DFT results

Q: What does r2SCAN give for tetragonal K2HgSiSe4 in I-42m, tetragonal ([001] axis strained uniaxially by +1.2%)?
A: The E(ε) − E(0) is 0.900 meV atom⁻¹ and the axial stress under uniaxial loading (tensile positive) is 0.869 GPa.

Q: What does HSE06 give for IrPtGe4 in P4/mmm?
A: The formation enthalpy is -0.37 eV atom⁻¹.

Task: estimate the LAK result for cubic MgHfPd2 in Fm-3m, cubic.
Answer: mean atomic volume 17.7 Å³/atom

Q: What does HISS give for tetragonal TiCuAl2 in P4/mmm, tetragonal (with the lattice vectors of ScCuAl2)?
A: The mean density of states in a window of roughly ±0.2 eV centred on EF is 0.380 states/eV per atom and the mean Fermi speed is 5.666 10⁵ m/s.

Task: estimate the PBEsol result for tetragonal ordered Mg0.5Zn0.5S in P-4m2, tetragonal ((001) biaxial strain, ε = -1%).
Answer: E(ε) − E(0) 1.105 meV atom⁻¹ and average of the two in-plane principal stresses (tension taken as positive) -0.719 GPa

Task: estimate the PBEsol result for tetragonal YOsGe3 in I4mm, tetragonal.
Answer: mass per unit volume 8.754 g/cc, average nearest-neighbor distance ⟨dNN⟩ 2.530 Å, length of lattice vector a 4.337 Å, c-axis length 10.02 Å and ⟨dNN⟩ (Y site, 17-fold coordination) 3.317 Å

Q: What does r2SCAN give for rhombohedral ordered Mg0.4Cd0.2Hg0.4Te in R3m, rhombohedral?
A: The mean atomic volume is 34.8 Å³/atom.

Task: estimate the HSE06 result for trigonal AgScS2 in P3m1, trigonal (remark: doubtful: it includes the strain energy of another functional's geometry).
Answer: formation enthalpy -1.41 eV atom⁻¹